Simulation summary

| Crystal | Case | Functional | Remark | Result |
|---|---|---|---|---|
| amorphous In-Ga-Zn oxide (In:Ga:Zn = 1:3:2) | In atom (bonded to 5 O and 1 H; to 5 O without the defect; 1.79 Å from the defect) at an O vacancy holding two H (charge 0; as two H on metals; the missing O was bonded to 2 In, 1 Ga and 1 Zn; nearest metals In at 1.6 Å, Ga at 1.8 Å, Zn at 2.7 Å, In at 3.3 Å and Ga at 3.8 Å) | LAK on r2SCAN geometries | such values missed their lab check, which had only other elements; a learned potential made the glass; the structure isn't a minimum in HSE06; includes a lasting rearrangement of the glass | ¹¹⁵In nuclear quadrupole coupling constant (C_Q) 204 MHz |
| amorphous InGaZnO4 (cooled at 270 K/ps) | In atom (bonded to 6 O; 3.65 Å from the defect) at an O vacancy (charge +2; the missing O was bonded to 2 In and 2 Zn; nearest metals Zn at 1.6 Å, Zn at 1.9 Å, In at 2.5 Å, In at 2.6 Å and Ga at 3.0 Å) | HSE06 on r2SCAN geometries | such values missed their lab check, which had only other elements; a learned potential made the glass; includes a lasting rearrangement of the glass | ¹¹⁵In nuclear quadrupole coupling constant (C_Q) 181 MHz |
| amorphous In-Zn oxide (In:Zn = 1:1) | In atom (bonded to 6 O at 2.10 to 2.26 Å), defect-free, quenched sample 4 | LAK on r2SCAN geometries | such values missed their lab check, which had only other elements; a learned potential made the glass | ¹¹⁵In nuclear quadrupole coupling constant (C_Q) 137 MHz |
| a-InZnO (In:Zn = 5:1) | In atom (with a share of the trapped electrons; neighbours O at 2.19, 2.20, 2.27, 2.40 and 2.57 Å; nearest metal In at 2.99 Å; 1.76 Å from the defect) at an O vacancy (charge 0; the missing O was bonded to 4 In; nearest metals In at 1.8 Å, In at 2.0 Å, In at 2.8 Å, In at 2.8 Å and In at 3.7 Å) | HSE06 on r2SCAN geometries | such values missed their lab check, which had only other elements; a learned potential made the glass; the structure isn't a minimum in HSE06; it may ionize in a larger cell; includes a lasting rearrangement of the glass | ¹¹⁵In nuclear quadrupole coupling constant (C_Q) 211 MHz; asymmetry parameter of the nuclear quadrupole interaction 0.57 |
| a-InZnO (In:Zn = 1:2) | In atom (with a share of the trapped electrons; neighbours O at 2.07, 2.18 and 2.22 Å; nearest metal In at 2.84 Å; 1.69 Å from the defect) at an O vacancy (charge 0; the missing O was bonded to 4 In; nearest metals In at 1.7 Å, In at 1.8 Å, In at 2.5 Å, Zn at 2.9 Å and In at 2.9 Å) | r²SCAN | such values missed their lab check, which had only other elements; a learned potential made the glass; includes a lasting rearrangement of the glass | ¹¹⁵In nuclear quadrupole coupling constant (C_Q) -342 MHz; asymmetry parameter of the nuclear quadrupole interaction 0.88 |
| amorphous In-Ga-Zn oxide (In:Ga:Zn = 5:1:3) | In atom (bonded to 5 O at 2.09 to 2.18 Å), defect-free, quenched sample 3 | HSE06 on r2SCAN geometries | such values missed their lab check, which had only other elements; a learned potential made the glass | ¹¹⁵In nuclear quadrupole coupling constant (C_Q) 270 MHz |
| amorphous multicomponent oxide with In, Ga and Zn cations in a mole ratio of 4:2:3 | In atom (bonded to 5 O; 3.62 Å from the defect) at interstitial H (charge +1; as a hydroxyl; nearest metals Zn at 2.5 Å, In at 2.6 Å, Ga at 2.6 Å, In at 3.3 Å and Ga at 3.4 Å) | r²SCAN | such values missed their lab check, which had only other elements; a learned potential made the glass; includes a lasting rearrangement of the glass | ¹¹⁵In nuclear quadrupole coupling constant (C_Q) 179 MHz; asymmetry parameter of the nuclear quadrupole interaction 0.40 |
| a-InGaO (In:Ga = 3:1) | In atom (bonded to 6 O; 2.69 Å from the defect) at interstitial H (charge -1; as a hydroxyl; nearest metals In at 2.6 Å, In at 2.7 Å, In at 2.8 Å, In at 2.9 Å and In at 3.1 Å) | HSE06 on r2SCAN geometries | such values missed their lab check, which had only other elements; a learned potential made the glass; it may ionize in a larger cell; metals trap two of the electrons, and in HSE06 such forms are almost never as stable as charge +1; the sign means little, as η is near 1 | ¹¹⁵In nuclear quadrupole coupling constant (C_Q) -243 MHz |